First-principles data

amorphous Al₂O₃ layer contacted on both sides by Mo(110), model's 7 O atoms bonded to three Mo and one Al in the amorphous Al2O3 in a stack by PBEsol on r2SCAN geometries (remark: atoms' shifts narrowly missed their lab check; one small model of the interface; the stack has a lower, rebuilt form; the shift's zero is unsure by a few tenths of an eV) => avg. initial-state O 1s BE shift vs. the mean BE in a-Al₂O₃, 3–5.5 Å from the metal 0.81 eV, minimum initial-state ΔE_B(O 1s) relative to the mean E_B at 3–5.5 Å from the metal in amorphous Al₂O₃ 0.56 eV, maximum initial-state ΔE_B(O 1s) relative to the mean E_B at 3–5.5 Å from the metal in amorphous Al₂O₃ 0.92 eV
Al (Fm3̄m, cubic), [011]-oriented step edge on the (100) face, unreconstructed, monatomic step, from vicinal (3 1̄ 1), terrace width 4.3 Å by LDA on rescaled PBEsol geometries (remark: rough, as it depends on the slab's thickness; such dipoles came out smaller than the few measured ones) => step dipole moment per repeat unit (positive when it reduces the work function) 0.037 D
gas-phase reaction SiMe3(NiPr2) → SiHMe3 + iPrN=CMe2 by r2SCAN-D4//PBE0-D3(BJ) (remark: not checked against measurements) => molar enthalpy of reaction, Δ_rH_m, at 298 K 106.2 kJ/mol
isolated neutral V–Pd atom pair, lowest-lying state found, central collision (b = 0), energy in the centre-of-mass frame by scalar-relativistic CCSD(T) (remark: not checked against measurements) => distance of closest approach r_0 at E = 10 eV 1.453 Å, distance of closest approach r_0 at E = 30 eV 1.262 Å, distance of closest approach r_0 at E = 100 eV 1.026 Å, distance of closest approach r_0 at E = 300 eV 0.808 Å, distance of closest approach r_0 at E = 1000 eV 0.598 Å, distance of closest approach r_0 at E = 3000 eV 0.4143 Å
clean ruthenium (0001) surface, reaction [C2H3O2]* + Hf(NMe2)4 → NMe2* + [C2H3O2]Hf(NMe2)3* (Hf(NMe2)4 = tetrakis(dimethylamido)hafnium) at a full inhibitor layer of acetic acid (bound by AcOH → C2H3O2* + ½ H2; 7.6 per nm²), less one molecule per cell,, 1.57 nm² supercell by rev-vdW-DF2//r2SCAN+rVV10 (remark: not checked against measurements) => transition-state level, with the zero of energy at the separated reactants 1.86 eV, activation barrier from the adsorbed state 2.38 eV
solid Hf(hmds)2Cl2, molecular crystal, space group P212121, 4 formula units per primitive cell, hypothetical packing copied from the Ti analogue by r2SCAN+rVV10//rev-vdW-DF2 (remark: the same calculation in rev-vdW-DF2 missed its lab check on differences between like compounds; the real compound may be bridged, and far less volatile) => electronic sublimation energy (no vibrational corrections) 116.1 kJ/mol, ΔH_sub(298 K) estimated as ΔE_static − 2RT 111.2 kJ/mol
P substitutional at the S site of freestanding single-layer GaS by rev-vdW-DF2 (remark: a lower bound, as the guest's own compounds aren't counted; not checked against measurements) => zero-charge formation energy under gallium-rich conditions, with phosphorus from black phosphorus 0.70 eV, zero-charge formation energy under sulfur-rich conditions, with phosphorus from black phosphorus 1.98 eV
Hf₀.₂₅Zr₀.₇₅O₂, orthorhombic Pbca, antipolar, V_O site fraction 1.56%, uncompensated, 0 GPa, Zr₂₄Hf₈O₆₃ quasirandom supercell, single configuration by r2SCAN+rVV10 => CN_eff(Hf) 6.9, average bond distance of Hf to its bonded neighbors 2.136 Å, CN_eff(Zr) 6.7, average bond distance of Zr to its bonded neighbors 2.147 Å, CN_eff(O) 3.4, average bond distance of O to its bonded neighbors 2.142 Å
AlN (wurtzite), Zn content 8.33% and Si content 8.33% of cation sites, (0001)-oriented film at -2% biaxial strain, single Al₄₀Zn₄Si₄N₄₈ special quasirandom structure, lowest unconstrained polarization-switching path found for 48 formula units by DFT-LDA (remark: not checked against measurements) => polarization switching barrier 96.1 meV per formula unit
boron-doped wurtzite AlN (4.17% of cation sites), (0001) film, +3% biaxial strain, one Al₄₆B₂N₄₈ SQS by DFT (r2SCAN) (remark: the same calculation in r2SCAN+rVV10 missed its lab check) => thickness-extensional coupling factor squared, k_t² 14.0 %
F atom loss from gaseous WF₆ to form WF₅ by ωB97M-V//ωB97X-D3(BJ) (remark: not checked against measurements) => BDE(0 K) 4.91 eV
InGaZnO₄ with an amorphous structure, O atom (neighbours Ga at 1.81 Å (which has 4 O), Zn at 1.96 Å (4 O), Zn at 1.96 Å (4 O); 2.81 Å from the defect) at an O vacancy (charge 0; the missing O was bonded to 1 In, 1 Ga and 2 Zn; nearest metals In at 1.7 Å, Ga at 1.7 Å, Zn at 2.4 Å, Zn at 2.8 Å and In at 3.6 Å), broadened by 1 eV, energy scale aligned to the experimental peak of ZnO by r2SCAN with half a core hole (remark: such values missed their lab check; a learned potential made the glass) => photon energy at which the O K-edge absorption cross section first reaches 0.25 Mb 531.74 eV, centroid energy of the O K-edge absorption spectrum between 528 and 548 eV 539.13 eV, oxygen K-edge absorption peak energy (1st of 3 peaks) 536.0 eV, position of the 2nd of 3 oxygen K-edge absorption peaks 540.5 eV, hν at O K-edge XAS peak 3 of 3 544.6 eV
amorphous mixed oxide of indium, gallium and zinc in the atomic proportions 2:1:1, O atom (bonded to 2 In and 2 Zn; 3.28 Å from the defect) at an O vacancy (charge +2; the missing O was bonded to 4 In; nearest metals In at 2.1 Å, In at 2.5 Å, In at 2.6 Å, In at 2.7 Å and Zn at 3.6 Å) by DFT (r2SCAN) (remark: such values missed their lab check; a learned potential made the glass) => ¹⁷O quadrupole coupling C_Q (eQV_zz/h) 2.37 MHz, asymmetry parameter of the nuclear quadrupole interaction 0.41
isolated neutral Kr–Ba atom pair, classical trajectories on the repulsive branch of the lowest potential curve found, at the stated c.m. energy by scalar-relativistic LDA (remark: not checked against measurements) => elastic momentum-transfer cross section Q_m at 100 eV 5.94 Å², elastic momentum-transfer cross section Q_m at 300 eV 3.52 Å², elastic momentum-transfer cross section Q_m at 1000 eV 1.86 Å², elastic momentum-transfer cross section Q_m at 3000 eV 0.978 Å²
rock-salt YS (Fm3̄m, cubic) by DFT (PBEsol) (remark: not checked against measurements) => λ_ep 0.591, λ_tr 0.808, logarithmic mean phonon energy, ω_log 16.0 meV
amorphous InGaO_x (In/Ga = 1/5), O atom (bonded to 1 In and 2 Ga; 3.99 Å from the defect) at an O vacancy (charge +2; the missing O was bonded to 3 Ga; nearest metals Ga at 2.1 Å, Ga at 2.6 Å, Ga at 2.7 Å, Ga at 3.1 Å and Ga at 3.4 Å) by DFT (r2SCAN) (remark: not checked against measurements; a learned potential made the glass; includes a lasting rearrangement of the glass; without the cell's charged background, about 0.2 eV higher per unit of positive charge; with the core hole its sign may differ) => initial-state O 1s core-level shift (CLS) from the mean O binding energy in the defect-free film 0.58 eV, initial-state ΔBE(O 1s) vs. the same atom without the defect 0.23 eV
gaseous Zn(EtCp)2, name: bis(ethylcyclopentadienyl)zinc by ωB97X-D3(BJ) => Hirshfeld charge q(Zn) 0.49 e, least positive Hirshfeld charge on one ethylcyclopentadienyl ligand -0.28 e, most positive Hirshfeld charge on one ethylcyclopentadienyl ligand -0.21 e
amorphous In-Ga-Zn oxide (In:Ga:Zn = 1:3:2), O atom (bonded to 1 Ga and 2 Zn at 1.81 to 2.02 Å), defect-free, quenched sample 3 by r2SCAN with semicore states (remark: such values missed their lab check; a learned potential made the glass) => ¹⁷O quadrupole coupling C_Q (eQV_zz/h) 3.41 MHz
amorphous MoO₃, OH coverage 4.1 nm⁻² (native MoOx model), reaction EtOH → OEt* + H* (by O-H scission; EtOH = ethanol), 1.46 nm² supercell by optB88-vdW//r2SCAN+rVV10 (remark: r2SCAN+rVV10 missed its lab check on barriers; a lower path may exist; one patch of a glass that a learned potential made) => activation barrier from the adsorbed state 1.20 eV, transition-state level, with the zero of energy at the separated reactants 0.00 eV
elementary step NH₃* + Cl* → NH₂* + HCl* on Al/Rh-terminated RhAl(110) by harmonic transition-state theory on optB88-vdW//rev-vdW-DF2 (remark: the same calculation in rev-vdW-DF2 missed its lab check on barriers; only an estimate, as no saddle converged) => 200 °C forward rate constant per site at unit coverages, log10(k/s⁻¹) -1.8, 300 °C forward rate constant per site at unit coverages, log10(k/s⁻¹) 0.6, 400 °C forward rate constant per site at unit coverages, log10(k/s⁻¹) 2.3, base-10 logarithm of the per-site reverse rate constant in s⁻¹ at 300 °C and unit coverages 10.4
amorphous mixed oxide of indium, gallium and zinc in the atomic proportions 3:1:2, In atom (neighbours O at 2.11, 2.11, 2.14, 2.17 and 2.19 Å; H at 2.40 Å; nearest metal In at 3.16 Å; 2.4 Å from the defect) at interstitial H (charge 0; as H on metal; nearest metals In at 2.4 Å, Zn at 2.7 Å, Zn at 2.8 Å, Zn at 3.0 Å and In at 3.1 Å) by HSE06 on r2SCAN geometries (remark: a learned potential made the glass; the structure isn't a minimum in HSE06; this form is never the stable one in HSE06) => s-orbital spin population in the atom's PAW sphere -0.007 electrons, p-projected spin density integrated over the atomic PAW sphere -0.004 electrons, net spin of d character in the atom's projector augmented-wave sphere 0.005 electrons
Y,Ce-codoped polar orthorhombic (Pca2_1) ZrO₂ with Y on 12.5% and Ce on 6.25% of the cation sites and compensating vacancies on 3.12% of the O sites, zero stress, single Zr₂₆Y₄Ce₂O₆₂ SQS, single domain, axis 1 ∥ long axis, axis 3 ∥ P (fluorite reference) by r2SCAN+rVV10 (remark: not checked against measurements; the polar phase is strongly distorted) => piezoelectric charge constant d33 -0.8 pm/V, piezoelectric charge constant d31 3.1 pm/V, piezoelectric charge constant d32 -2.3 pm/V, piezoelectric charge constant d15 1.4 pm/V, piezoelectric charge constant d24 15.3 pm/V, substrate-clamped piezoelectric response d33,f along c -0.81 pm/V
GaN (wurtzite), Li content 12.5% and Nb content 12.5% of cation sites, 0 GPa, Ga₃₆Li₆Nb₆N₄₈ quasirandom supercell, single configuration by DFT (PBEsol) (remark: not checked against measurements) => cell parameter a 3.250 Å, unit-cell edge c 5.099 Å
amorphous mixed oxide of indium, gallium and zinc in the atomic proportions 1:1:4, O atom (bonded to 1 Ga and 3 Zn at 1.86 to 2.06 Å), quenched, defect-free, sample ID 4 by LAK on r2SCAN geometries (remark: such values missed their lab check; a learned potential made the glass) => ¹⁷O quadrupole coupling C_Q (eQV_zz/h) -2.34 MHz